Calculated properties

DFT-LDA run on CuC3NH4I (P-1, No. 2), freestanding sheet, 2 layers finished: computed smallest valence-to-conduction band gap at the same k-point = 1.165 eV
HISS+SOC run on ZrAuGa(110) (F-43m, No. 216), 4.4 Å film finished: computed smallest valence-to-conduction band gap at the same k-point = 0.298 eV
HSE06 hybrid DFT run on BaScAuS3 (Cmcm, No. 63) finished: computed smallest valence-to-conduction band gap at the same k-point = 2.134 eV, harmonic mean of the directional hole effective masses = 0.635 m_0
HSE06 hybrid DFT run on RbLiWO4(100) (I-4, No. 82), 8.6 Å film finished: computed smallest valence-to-conduction band gap at the same k-point = 5.783 eV
WC run on Ba2MgP2 (Cmc2_1, No. 36) finished: computed smallest valence-to-conduction band gap at the same k-point = 1.145 eV
HSE06 hybrid DFT run on Cu2HgGeSTe3 (Cm), (010) surface, 8.5 Å film finished: computed smallest valence-to-conduction band gap at the same k-point = 1.683 eV
r2SCAN meta-GGA run on Mg5CdS6, (010)-cut slab, about 11 Å thick ({110} on the underlying cubic axes), with Te for the outermost S (remark: doubtful: the gap is so narrow that the bands may be crossed or inverted) finished: computed smallest valence-to-conduction band gap at the same k-point = 0.149 eV
HSE06 hybrid DFT run on Y2Te3 (Fddd), (001) surface, 6.4 Å film finished: computed smallest valence-to-conduction band gap at the same k-point = 1.852 eV
MGGAC run on YbAl2Ge2 (P-3m1), (0001) surface, 20.2 Å film (remark: 4f levels left out) finished: computed smallest valence-to-conduction band gap at the same k-point = 1.062 eV
HISS run on In2SiS3 (P-1, No. 2), freestanding sheet, 3 layers finished: computed smallest valence-to-conduction band gap at the same k-point = 2.648 eV, harmonic mean of the directional hole effective masses = 2.024 m_0
mBEEF run on Cs2AgAuCl2Br4 (I4/mmm), (100) surface, 15.1 Å film finished: computed smallest valence-to-conduction band gap at the same k-point = 1.331 eV
r2SCAN meta-GGA run on Sr2GeN2 (Cmce), (110) surface, 9.7 Å film finished: computed smallest valence-to-conduction band gap at the same k-point = 0.662 eV
HISS run on In4Ga2Te3Se3 (Cm, No. 8), freestanding sheet, 1 layer finished: computed smallest valence-to-conduction band gap at the same k-point = 2.153 eV
HSE12+SOC run on KNaHg2Br6(11-20) (R-3, No. 148), 7.1 Å film finished: computed smallest valence-to-conduction band gap at the same k-point = 4.021 eV
r2SCAN meta-GGA run on Cd2Zn3STe4(11-20) (R3m, No. 160), 8.6 Å film finished: computed smallest valence-to-conduction band gap at the same k-point = 2.037 eV
GW (G0W0 from r2SCAN) run on Ge2SeTe (R3m) finished: computed smallest valence-to-conduction band gap at the same k-point = 0.731 eV
HISS run on ZrS2 (R-3m), sheet, 4 layers finished: computed smallest valence-to-conduction band gap at the same k-point = 3.016 eV
DFT (PBEsol) run on KMgSbCl6(11-20) (P312, No. 149), 6.7 Å film finished: computed smallest valence-to-conduction band gap at the same k-point = 3.517 eV
HISS run on SrZn2F6(010) (C2/m, No. 12), 6.0 Å film finished: computed smallest valence-to-conduction band gap at the same k-point = 7.838 eV
HSE06 hybrid DFT run on In5P4Sb(010) (Cm, No. 8), 6.4 Å film finished: computed smallest valence-to-conduction band gap at the same k-point = 1.472 eV
r2SCAN meta-GGA run on Sr2AuSb (Fm-3m), (110) surface, 11.0 Å film finished: computed smallest valence-to-conduction band gap at the same k-point = 0.801 eV
HSE06 hybrid DFT run on Hg2ZnSTe2 (I-4m2, No. 119) finished: computed smallest valence-to-conduction band gap at the same k-point = 0.543 eV, harmonic mean of the directional hole effective masses = 0.123 m_0
WC run on SrLaAgSTe2(010) (Cmcm, No. 63), 14.4 Å film finished: computed smallest valence-to-conduction band gap at the same k-point = 1.288 eV
DFT-LDA run on In6Ga2TeSe7 (Cm, No. 8) finished: computed smallest valence-to-conduction band gap at the same k-point = 0.293 eV
DFT-LDA run on tin sesquisulfide (Sn2S3) (P2_1/m, No. 11), freestanding sheet, 1 layer finished: computed smallest valence-to-conduction band gap at the same k-point = 1.295 eV
SCAN+rVV10 run on Mg3S2Se(010) (Cc, No. 9), 6.1 Å film finished: computed smallest valence-to-conduction band gap at the same k-point = 3.330 eV
HSE06 hybrid DFT run on In4GaAs2Sb3 (Imm2), (010) surface, 8.9 Å film finished: computed smallest valence-to-conduction band gap at the same k-point = 0.877 eV
PBE0@PBE run on K4HgP2 (R-3m) finished: computed smallest valence-to-conduction band gap at the same k-point = 2.335 eV
HSE06 hybrid DFT run on LiF2H (R-3m), (10-10) surface, 4.3 Å film finished: computed smallest valence-to-conduction band gap at the same k-point = 7.495 eV
HISS run on Sr2MgS3 (P-3m1, No. 164) finished: computed smallest valence-to-conduction band gap at the same k-point = 4.657 eV
HISS run on ZnIn2GeN4(100) (I-42m, No. 121), 11.9 Å film finished: computed smallest valence-to-conduction band gap at the same k-point = 0.693 eV
HSE06 hybrid DFT run on AlP (P42/mnm), (001) surface, 11.7 Å film finished: computed smallest valence-to-conduction band gap at the same k-point = 2.615 eV; vs measured: bulk AlP (zincblende, F-43m): smallest direct gap = 3.63 eV (4 K, optical)